LAK on r2SCAN geometries predicts that an O atom (bonded to 1 Ga and 3 Zn; 3.87 Å from the defect) at an O vacancy holding one H (charge +1; as H on metal; the missing O was bonded to 4 Zn; nearest metals Zn at 1.9 Å, Zn at 2.0 Å, Zn at 2.0 Å, Zn at 2.4 Å and Zn at 3.1 Å) in amorphous oxide of Ga and Zn in the atomic ratio 1:5 (remark: such values missed their lab check; a learned potential made the glass) has a nuclear quadrupole coupling constant C_Q of ¹⁷O of -2.72 MHz. HSE06 on r2SCAN geometries gives an O atom (bonded to 2 In and 2 Ga; to 1 In and 2 Ga without the defect; 3.43 Å from the defect) at an O vacancy (charge +2; the missing O was bonded to 3 Ga and 1 Zn; nearest metals Ga at 2.1 Å, Ga at 2.3 Å, Ga at 2.3 Å, Zn at 2.4 Å and Ga at 3.0 Å) in amorphous InGaZnO_x (In/Ga/Zn molar ratio 1/3/2) (remark: such values missed their lab check; a learned potential made the glass) a nuclear quadrupole coupling constant C_Q of ¹⁷O of 3.99 MHz. LAK on r2SCAN geometries predicts that an O atom (bonded to 3 Ga and 1 Zn; to 2 Ga and 1 Zn without the defect; 2.54 Å from the defect) at an O vacancy with one H 2.0 Å away (charge -1; as H on metal; the missing O was bonded to 3 Ga; the metals nearest to the vacant site are Ga at 1.2 Å, Ga at 1.5 Å, Ga at 2.9 Å, Ga at 3.3 Å and Ga at 3.5 Å) in amorphous oxide of Ga and Zn in the atomic ratio 5:1 (remark: such values missed their lab check; a learned potential made the glass; metals trap two of the electrons; includes a lasting rearrangement of the glass) has a nuclear quadrupole coupling constant C_Q of ¹⁷O of 2.42 MHz. DFT (r2SCAN) predicts that an O atom (neighbours Ga at 1.88 Å (which has 4 O), In at 2.13 Å (5 O), In at 2.23 Å (5 O), In at 2.53 Å (6 O); 1.82 Å from the defect) at an O vacancy (charge +2; the missing O was bonded to 1 In and 2 Ga; nearest metals Ga at 2.1 Å, Ga at 2.2 Å, In at 2.3 Å, Ga at 3.2 Å and In at 3.5 Å) in amorphous In-Ga oxide (In:Ga = 2:1) (remark: such values missed their lab check; a learned potential made the glass) has a nuclear quadrupole coupling constant C_Q of ¹⁷O of -3.57 MHz and an EFG asymmetry parameter η of 0.81.